With DFT-r2SCAN, we obtain for tetragonal Hf₄Pd [I4/mmm] an enthalpy of formation of -0.27 eV/atom.
With PET-OMat-S (machine-learned potential), we obtain for monoclinic Ag₄Ga₄Sc₃Zr [C2/m] an enthalpy of formation of -0.40 eV/atom.
Calculations on Ba3OTe2 [P-3m1] with DFT-HSE06 yield an enthalpy of formation of -2.03 eV/atom.
With DFT-r2SCAN, we obtain for Pb3Hg3S4Se2 [P3m1] an enthalpy of formation of -0.34 eV/atom.
With DFT-HSE06, we obtain for orthorhombic IrNb [Cmcm] (remark: doubtful: it includes the strain energy of another functional's geometry) an enthalpy of formation of -0.66 eV/atom.
With DFT-r2SCAN, we obtain for cubic CMgY₃ [Pm3̄m] an enthalpy of formation of -0.34 eV/atom.
With LAK, we obtain for Pb2O3 [P21/c] (remark: doubtful: it includes the strain energy of another functional's geometry) an enthalpy of formation of -1.26 eV/atom. Experimentally, it has a formation enthalpy of -491.7 kJ/mol (298 K).
With DFT-r2SCAN, we obtain for Ga2Al2PAs3 [Amm2] an enthalpy of formation of -0.56 eV/atom.